First-principles data

formula & case & method & remark & result \\
\hline
m-HfO$_{2}$(-111) bearing 2.3 nm⁻² terminal and 2.3 nm⁻² bridging OH, then with Br substituted for OH at 3.1 nm⁻² & recoil ejection of Br from the surface, kick along the outward normal to the Br atom, which has 2 Br-Hf bonds to the surface and lies 0.29 Å below the highest atom, 1.31 nm² cell at 0 K, one trajectory after a recoil of 6.028 eV & r2SCAN molecular dynamics & - & ΔE$_{pot}$ at 14.8 fs 0.70 eV; ΔE$_{pot}$ at 28.3 fs 1.61 eV; ΔE$_{pot}$ at 44.8 fs 2.48 eV; ΔE$_{pot}$ at 62.8 fs 3.12 eV; ΔE$_{pot}$ at 83.8 fs 3.66 eV; ΔE$_{pot}$ at 106.3 fs 4.06 eV \\
Si(100)-(2×1), with one Cl on each dimer atom & one impact of a neutral 50 eV Ar atom, incident at 55° from the normal, on a line that passes 0.91 Å from Cl 1.9 Å above the top and 1.65 Å from Si 1.2 Å below the top, slab at 0 K, depths below the host's highest atom, negative above it & r2SCAN molecular dynamics & one trajectory, not a mean & ΔE$_{pot}$ at 25.9 fs 0.95 eV; ΔE$_{pot}$ at 30.2 fs 5.26 eV; ΔE$_{pot}$ at 37 fs 17.17 eV; ΔE$_{pot}$ at 70.9 fs 13.69 eV; ΔE$_{pot}$ at 131.6 fs 19.87 eV; ΔE$_{pot}$ at 210.2 fs 19.57 eV \\